Computed values

Formula  Space group  Method  Result
Cd₂HgLi₂Zr  P4/mmm, No. 123  r2SCAN  mean atomic volume 18.9 A^3/atom
Li₈Pb₅  I4/mmm, No. 139  r2SCAN  mean atomic volume 20.7 A^3/atom
Ag₆NaTe₄  I4/mmm, No. 139  r²SCAN+rVV10  magnetic moment 0.00 μ_B/atom
β-Mg₂O₇P₂  -  HSE06  magnetic moment 0.00 μ_B/atom
PdSbSe  P2₁3, No. 198  r²SCAN with spin-orbit coupling  r2SCAN mean spin splitting at EF 21 meV
Co3Sn2Si  P6/mmm  r2SCAN  magnetic moment 0.00 μ_B/atom
NaRhSr₂  R3̄m, No. 166  a learned potential, which relaxed it where DFT didn't  volume of the structure optimised with an ML potential alone 38.43 A^3/atom; E_form (relaxed and evaluated with an ML potential) 0.010 eV atom⁻¹; ΔE_hull from MLFF-only structural relaxation 138 meV per atom
B₂LaOs₂  Fddd, No. 70  isotropic Eliashberg theory in r²SCAN  isotropic Eliashberg Tc 0.0 K
Fe₃Rh  Fm3̄m, No. 225  r2SCAN  mean atomic volume 12.6 A^3/atom
CaSnSe2  I41/amd  r²SCAN+rVV10  mean atomic volume 26.5 A^3/atom
Li₃NbO₄  Pmn2₁, No. 31  GW (G0W0@r²SCAN)  calculated E_gap 8.22 eV
GeHf₃O₈  I4̄2m, No. 121  r2SCAN  hydrostatic piezoelectric strain constant 0.0 pC/N; maximum shear piezoelectric coefficient 164.9 pC/N; largest squared coupling factor of the thickness-shear mode 66.0 %